DFT results

We ran RPBE ΔSCF on r2SCAN+rVV10 geometries on an N atom (bonded to N and C, and to Rh of the surface) of intact adsorbed benzotriazole on bare Rh(111) (coverage 1.01 per nm²) (remark: its lab check passed, but had no case like this) and found that its core-level N 1s binding energy (from the Fermi level, calibrated to one measured line) is 398.58 eV.

When thermal ALD of Ru on Ru(0001) from Ru(C6H6)(chd), then (CH3)2NNH2 (doses: 10 Pa for 2 s then 100 Pa for 10 s, with 5 s purges, chd: 1,3-cyclohexadiene) is calculated with a mean-field microkinetic model on r2SCAN+rVV10//rev-vdW-DF2 (worse than guessing on published processes) (remark: this model missed its lab check; the model has no sink for the precursor's carbon, so any that stays limits growth; no growth of Ru, with solid C favoured; that may be false, as this functional puts deposition too far uphill), the net Ru growth per cycle (100 °C) is 0.00 atoms/nm², the net Ru growth per cycle (200 °C) is 0.00 atoms/nm², the net Ru growth per cycle (300 °C) is 0.00 atoms/nm² and the net Ru growth per cycle (400 °C) is 0.00 atoms/nm².

When an N atom (in C8H26N4Zr; bonded to H, 2 C and Zr) of reacted Zr(NMe2)4 (turned into C8H26N4Zr (with H2 from the slab, on O)) on α-cristobalite SiO2(101) with 4.9 single silanols per nm² (coverage 0.61 per nm²) is calculated with r2SCAN ΔSCF on r2SCAN+rVV10 geometries (remark: its lab check passed, but had no case like this; other products may be lower), the core-level N 1s binding energy (from the vacuum level of the adsorbate-free surface, calibrated to one measured line) is 405.70 eV.

We ran rev-vdW-DF2 on IrH(PF3)(ads) → IrH(ads) + PF3(ads) on Ir(111) (remark: this method missed its lab check; an earlier saddle may be higher) and found that its activation barrier from the adsorbed reactant is 0.71 eV.

When the aqueous equilibrium [Ce(H2O)9]⁴⁺ + NH3 ⇌ [Ce(NH3)(H2O)8]⁴⁺ + H2O is calculated with ωB97M-V/SMD//B3LYP-D4 with 12 explicit outer waters (remark: this method missed its lab check; the method's mean absolute error on like measurements is 1.8 log units), the log10 of the binding constant at 25 °C is 1.1 and the standard Gibbs energy of reaction at 25 °C is -6.3 kJ/mol.

We ran HSE06 on r2SCAN geometries on SnO2 (P42/mnm) doped on the Sn site at an atomic ratio Sb/(Sb+Sn) of 6.25% (1.7×10²¹ cm⁻³) (neutral dopants arranged periodically, fixed undoped r2SCAN cell, without spin-orbit interaction) (remark: not checked against measurements) and found that its band velocity relative to the undoped band's (corrected for the array's band folding, at the Fermi surface) is 1.03, its spectral weight kept by the unfolded band (at the Fermi surface) is 91 %, its share of the band on Sb (at the Fermi surface) is 11 % and its share of the band on the replaced atom before doping (at the Fermi surface) is 3.3 %.

When a vacancy on the Zn sublattice neighboring an In-for-Zn substitution in zinc monoxide (ZnO) (charge 0, spin 1/2, about C1 symmetry, nucleus: O with 4 Zn at 1.96 to 1.99 Å, 3.01 Å from the atom with the most spin) is calculated with r2SCAN on HSE06 geometries (remark: in a test radical the isotropic part was over 25% off the all-electron value), the isotropic ¹⁷O hyperfine coupling a is -4.78 MHz and the axial ¹⁷O hyperfine coupling b (A∥ = a + 2b) is -7.33 MHz.

When polar o-phase ZrO2 with Ge on 6.25% of cation sites, the dopants occupying neighbouring cation planes one after another, perpendicular to the Pca2_1 c axis (zero stress, Zr30Ge2O64 supercell, homogeneous switching with the polar and spacer layers exchanging roles) is calculated with r2SCAN+rVV10 (remark: not checked against measurements), the switching barrier is 7.0 meV per formula unit, the energy of the reversed state relative to the start, with the dopants left in place is -13.6 meV per formula unit and the spontaneous polarization (half the charge switched along c) is 43.7 μC/cm².

We ran DFT (r2SCAN) on cleavage along the (210) plane of magnesium monoxide (MgO) in Fm-3m (magnesium and oxygen in the top layer of each fracture surface, split between planes spaced 0.94 Å apart) (remark: not checked against measurements) and found that its relaxed work of separation (both faces together, in the 1×1 cell) is 3.73 J/m², its rigid work of separation (both faces together, unrelaxed) is 4.30 J/m², its peak traction (in rigid separation) is 29.5 GPa, its opening at the peak traction is 0.51 Å and its rigid work of separation per broken bond is 0.88 eV.

When interstitial W in aluminium antimonide (AlSb) is calculated with G0W0@r2SCAN + r2SCAN+rVV10 relaxation energies (remark: a lower state may be missing; spin-orbit coupling matters here, and is left out; less sure for a partly filled d or f shell; not converged with the cell's size; not checked against measurements), the transition level above valence band (+1/0) is 0.69 eV.

We ran r2SCAN with semicore states on an In atom (bonded to 5 O at 2.08 to 2.21 Å) in amorphous ternary oxide containing indium and gallium in a mole ratio of 1 to 1 (pristine, quenched model 3) (remark: such values missed their lab check, which had only other elements; a learned potential made the glass) and found that its quadrupole coupling C_Q of ¹¹⁵In is -160 MHz.

We ran scalar-relativistic r2SCAN on an isolated pair of neutral Ag and Hg atoms (lowest electronic state found) and found that its energy of the next electron configuration found above the lowest (0.4 Å apart) is 0.55 eV, its energy of the next electron configuration found above the lowest (0.45 Å apart) is 0.02 eV, its energy of the next electron configuration found above the lowest (0.5 Å apart) is 0.81 eV, its energy of the next electron configuration found above the lowest (0.9 Å apart) is 0.70 eV, its energy of the next electron configuration found above the lowest (1 Å apart) is 0.49 eV and its energy of the next electron configuration found above the lowest (1.1 Å apart) is 0.81 eV.

When the gas-phase reaction GaEt3 + H2S → GaEt2(SH) + C2H6 is calculated with r2SCAN-D4//PBE0-D3(BJ) (remark: not checked against measurements), the reaction enthalpy at 298 K is -129.8 kJ/mol.

When CH3C* → CH3* + C* on Al/Rh-terminated RhAl(110) is calculated with optB88-vdW//rev-vdW-DF2 (remark: the same calculation in rev-vdW-DF2 missed its lab check), the activation barrier from the adsorbed reactant is 1.92 eV.

We ran RPBE//PBE0-D3(BJ) on the gas-phase reaction SiI2(CH3)2 → C2H6 + SiI2 (remark: not checked against measurements) and found that its reaction enthalpy at 298 K is 148.6 kJ/mol.

When gaseous ZrEt4 (name: tetraethylzirconium) is calculated with ωB97M-V//ωB97X-D3(BJ), the Zr 4d share of the extra electron's orbital in the relaxed anion is 80 %, the Zr 5s share of the extra electron's orbital in the relaxed anion is 10 %, the H 1s share of the extra electron's orbital in the relaxed anion is 5 % and the root-mean-square radius of the extra electron's orbital in the relaxed anion is 1.9 Å.

We ran r2SCAN+rVV10 on MoOCl4 on amorphous Si2N2O with NH2, OH and NH surface densities of 1.7, 3.4 and 3.4 nm⁻² (molecular adsorbate, areal density 0.85 nm⁻²) (remark: the gap nearly closes, so it's sensitive to the cell and method; one small patch, and a learned potential made the glass; the surface is metastable, as it has a lower form) and found that its shortest bond from adsorbate Mo to surface O is 2.41 Å, its shortest hydrogen bond (N-H···Cl, from the surface's H to the acceptor) is 2.48 Å, its largest change in Mo-Cl bond length on adsorption is 0.063 Å and its largest change in Mo-O bond length on adsorption is 0.001 Å.

We ran RPBE ΔSCF on r2SCAN+rVV10 geometries on a surface Co atom (bonded to 9 Co, and to S of the adsorbate; 0.1 Å above the adsorbate-free surface's top heavy atom; one of 2 alike) beside reacted BuSH (split into C4H9S (on Co) and H (on Co)) on uncovered (0001) face of cobalt (adsorption density 1.19 nm⁻²) (remark: its lab check passed, but had no case like this; its calibration, in a metal, may not carry over; other products may be lower; about the mean of a spin-split line) and found that its core-level Co 2p3/2 binding energy (from the Fermi level, calibrated to one measured line) is 778.13 eV.

When the I2-type BSF on (0001) in beryllium monoxide (BeO) in P63mc is calculated with LDA on r2SCAN geometries (remark: the same calculation in r2SCAN missed its lab check), the fault energy is 65.9 mJ/m².

We ran r2SCAN+rVV10 on the etch step (*N)2(*NH)Sn(NH2) + HCl(g) → (*N)2(*NH)SnCl + NH3(g) (HCl replacing NH2; Sn in place of the reacting Si atom) on β-phase Si3N4 (0001) surface functionalized with NH2 at 6.0 groups/nm² and NH at 6.0 groups/nm² (simulation cell of 1.50 nm²) (remark: the saddle covers only a later part of the step) and found that its change in the cell's outward dipole (at the transition state, from the surface before the step) is -0.18 e Å.

We ran harmonic transition-state theory on RPBE//rev-vdW-DF2 on the reaction Mo(CH2CHCH2)Cp(CO)2* + O* → Mo(CH2CHCH)Cp(CO)2* + OH* on Mo(110) and found that its log10 of the forward rate constant in s⁻¹ (200 °C, per site at unit coverages) is -4.9, its log10 of the forward rate constant in s⁻¹ (300 °C, per site at unit coverages) is -1.7, its log10 of the forward rate constant in s⁻¹ (400 °C, per site at unit coverages) is 0.5 and its log10 of the backward rate constant in s⁻¹ (300 °C, per site at unit coverages) is -2.5.

We ran r2SCAN + a Boltzmann size-effect model on half-Heusler PdMgSb in F-43m (J ∥ [10-1] on (111), single crystal, Fuchs-Sondheimer-type diffuse surfaces with p = 0) (remark: not checked against measurements; its bulk resistivity comes from a calculation that missed its lab check) and found that its thin-film resistivity at 295 K (5 nm thick) is 23.2 μΩ cm, its thin-film resistivity at 295 K (10 nm thick) is 16.5 μΩ cm and its thin-film resistivity at 295 K (20 nm thick) is 13.2 μΩ cm.

When the CsCl-type NiAl(110)/3.4 Cl atoms per nm²/CsCl-type NiAl(110) junction (bottom-to-top order, close-packed directions parallel) is calculated with DFT (r2SCAN) (remark: this method missed its lab check; an idealized interface; a lower structure may exist), the work of separation (at the weakest cut) is 1.90 J/m².

We ran r2SCAN+rVV10 on pyridine adsorbed on θ-TaN(0001), with a full layer of NH in the places of the next N (molecular adsorbate, areal density 1.12 nm⁻²) (remark: an idealized termination) and found that its deformation energy of the surface is 0.01 eV, its deformation energy of the adsorbate is 0.00 eV, its interaction energy of the deformed adsorbate and surface is -0.49 eV and its nonlocal dispersion term of the adsorption energy is -0.36 eV.

When gaseous GeCl3(SMe) (name: trichloro(methanethiolato)germane) is calculated with ωB97X-D3(BJ), the Hirshfeld charge on the Ge atom is 0.39 e, the least positive Hirshfeld charge on one Cl atom is -0.13 e, the most positive Hirshfeld charge on one Cl atom is -0.12 e and the Hirshfeld charge on the methanethiolato ligand is -0.01 e.

When the reaction [C6H6N]* + MoO2Cl2 → Cl* + [C6H6N]MoO2Cl at a full inhibitor layer of aniline (bound by aniline + OH* → C6H6N* + H2O; 4.3 per nm²) on amorphous InGaZnO4 with 6.9 OH per nm² (1.16 nm² cell) is calculated with HSE06-D3(BJ)//r2SCAN+rVV10 (remark: not checked against measurements; one patch of a glass that a learned potential made; the slab has a lower form), the reaction energy (from the separated reactants to the adsorbed products) is -1.06 eV and the reaction energy (from the separated reactants to the separated products) is -0.10 eV.

When N in place of one Ti atom 1.0 Å below the Si-terminated C49-TiSi2(021) surface (axes a < c < b, N relaxes off the site) is calculated with rev-vdW-DF2 (remark: this method missed its lab check on pure metals; the real surface would probably be partly covered by its own adatoms; metastable, as a structure with a displaced host atom lies lower), the substitution energy (N taken from gaseous NH3 minus 3/2 H2, Ti returned to solid Ti) is 2.34 eV and the segregation energy (from the like site 4.5 Å deep, negative if this site is favored) is -1.36 eV.

When a neutral O atom interacting with a neutral Ar atom in vacuum (most stable electronic state found) is calculated with scalar-relativistic r2SCAN, the energy of the next electron configuration found above the lowest (2.8 Å apart) is 0.12 eV.

When gaseous TaCl(NMe2) (name: chloro(dimethylamido)tantalum) is calculated with B2GP-PLYP-D3(BJ)//ωB97X-D3(BJ) (remark: a ground state's spin is unsure), the electronic energy of the quartet relative to the doublet is 0.04 eV.

When a Hf atom (bonded to 1 N at 1.99 Å and 5 O at 2.04 to 2.36 Å; bonded to the added N; 3.0 Å into the monoclinic HfO2(010) from the electrode's outer plane) at interstitial N (1.7 Å into the monoclinic HfO2(010) from the electrode's outer plane) in a stack of TiN(001)/monoclinic HfO2(010)/TiN(001) capacitor with excess oxygen (3.7 atoms/nm²) is calculated with PBEsol ΔSCF on r2SCAN geometries (remark: atoms' shifts narrowly missed their lab check; one small model of the interface; includes a wider rearrangement of the stack; the oxide's binding energies are probably too high), the difference of the Hf 4f binding energy from that of gaseous HfF4 (the solid's counted from the Fermi level, and the gas's from the vacuum level) is -9.23 eV.

When an H on metal at an O vacancy holding one H (charge +1) in amorphous In-Ga-Zn-O (In:Ga:Zn = 3:1:1) is calculated with DFT (r2SCAN) (remark: such values missed their lab check, which had only other elements; a learned potential made the glass; some sites include a lasting rearrangement of the glass), the size of the quadrupole coupling C_Q of ²H (mean over 12 sites) is 0.052 MHz, the size of the quadrupole coupling C_Q of ²H (lowest of 12 sites) is 0.016 MHz, the size of the quadrupole coupling C_Q of ²H (highest of 12 sites) is 0.082 MHz, the scatter (1σ) of the size of the quadrupole coupling C_Q of ²H (over 12 sites) is 0.017 MHz, the size of the quadrupole coupling C_Q of ²H (mean over the 3 sites where it's bonded to 2 In) is 0.062 MHz and the size of the quadrupole coupling C_Q of ²H (mean over the 4 sites where it's bonded to 1 In and 1 Ga) is 0.052 MHz.

When a neutral Cl atom interacting with a neutral Tc atom in vacuum (lowest electronic state obtained, classical binary collision, repulsive part of the potential only, energy in the centre-of-mass frame) is calculated with scalar-relativistic Hartree-Fock (remark: not checked against measurements), the momentum-transfer cross section (at 100 eV) is 3.94 Å², the momentum-transfer cross section (at 300 eV) is 2.41 Å², the momentum-transfer cross section (at 1000 eV) is 1.23 Å² and the momentum-transfer cross section (at 3000 eV) is 0.595 Å².